DFT results

[r2SCAN] Y4InN2S in P-6m2: CIE 1976 lightness = 68, a* coordinate in CIELAB color space = -4, b* value = 1, C* = 4